Computed values

Calculations on interstitial B in monoclinic HfO2 in P21/c (net spin 0 μB at charge +1 and 1 μB at charge 0) with DD-r2SCAN (remark: one charge is never the lowest (negative U); the host also self-traps holes; such values missed their lab check) yield a vertical emission energy for radiative hole capture at charge state 0 of 3.91 eV.